Compound, Symmetry, System, Theory, Result
ZrNbN, P4/nmm, -, SevenNet-0 (machine-learned potential), bulk modulus 150 GPa
LaCrF6, Fm-3m, "neutral Cr-on-La antisite, 32-atom cell", r2SCAN+rVV10, net spin magnetisation per cell 15 μB; highest spin moment of any atom 2.686 μB
Hg6Te5Se, Pm, -, Stillinger-Weber (force field), enthalpy of mixing ΔH_mix from the R3m end members HgSe and HgTe 5.748 meV per atom
Ca2GeS4, P2_1, "substitutional As on the S site (site 3 of 4), 1 in 16", HSE06 hybrid DFT, ΔE_sub 2.33 eV